BaMg4GeAs2 [P4/mmm] by DFT (r2SCAN) → mass density 3.89 g/cm3, signed distance to the hull of all other phases (positive above) 31 meV/atom, cohesive energy 3.13 eV per atom
BaSrCe2O6 [Pmn2_1] by DFT (r2SCAN) → mass density 6.03 g/cm3, signed distance to the hull of all other phases (positive above) 18 meV/atom, cohesive energy 6.30 eV per atom
V2BeP [Amm2], no spin by DFT (r2SCAN) → mass density 5.20 g/cm3, cohesive energy 4.77 eV per atom, electronic density of states at the Fermi level N(EF) 0.72 per eV per atom
NaGaSeS [Cc] by r²SCAN+rVV10 → mass density 3.58 g/cm3, signed distance to the hull of all other phases (positive above) 5 meV/atom, cohesive energy 3.55 eV per atom
U2PtC2 [I4/mmm] by DFT (r2SCAN) → mass density 14.55 g/cm3, signed distance to the hull of all other phases (positive above) 0 meV/atom, cohesive energy 6.86 eV per atom, electronic density of states at the Fermi level N(EF) 0.64 per eV per atom
α-vanadia by DFT (r2SCAN) → mass density 3.39 g/cm3, signed distance to the hull of all other phases (positive above) 9 meV/atom, cohesive energy 5.83 eV per atom; vs observed: density 3.357 g/cm³ (rhombic, 291 K), cohesive energy 5.6292 eV per atom (0 K)
spinel CuFeCr4S8 by DFT (PBE) → mass density 4.02 g/cm3, signed distance to the hull of all other phases (positive above) 1 meV/atom, cohesive energy 4.19 eV per atom, electronic density of states at the Fermi level N(EF) 0.11 per eV per atom
Ca2Pd2Ge [Fdd2] by DFT (r2SCAN) → mass density 5.67 g/cm3, signed distance to the hull of all other phases (positive above) -17 meV/atom, cohesive energy 4.07 eV per atom, electronic density of states at the Fermi level N(EF) 0.23 per eV per atom
Sr2HfZrO6 [P2_1/c] by DFT (PBE) → mass density 6.40 g/cm3, cohesive energy 6.77 eV per atom
NaAlSiO4 [R3], no spin by r²SCAN+U → mass density 2.53 g/cm3; vs observed: NaAlSiO4 (nepheline, P63): density 2.6 g/cm³
BeTi2O2(AsO4)2 [Fdd2] by DFT (r2SCAN) → mass density 3.80 g/cm3, cohesive energy 5.47 eV per atom
CsKVF7 [Pmmn] by DFT (r2SCAN) → mass density 3.44 g/cm3, signed distance to the hull of all other phases (positive above) 31 meV/atom, cohesive energy 4.28 eV per atom
YCrTeO6 [P-31c] by r²SCAN+U → mass density 5.48 g/cm3, signed distance to the hull of all other phases (positive above) -15 meV/atom
CaRuO3 [Pnma] by DFT (PBE) → mass density 5.41 g/cm3, signed distance to the hull of all other phases (positive above) -11 meV/atom, cohesive energy 5.43 eV per atom, electronic density of states at the Fermi level N(EF) 0.49 per eV per atom
WFeB2 [Pnma], no spin by DFT (r2SCAN) → mass density 11.97 g/cm3, cohesive energy 6.43 eV per atom, electronic density of states at the Fermi level N(EF) 0.61 per eV per atom
Rb3AuC4 [R-3m] by DFT (r2SCAN) → mass density 3.80 g/cm3, signed distance to the hull of all other phases (positive above) 274 meV/atom, cohesive energy 4.36 eV per atom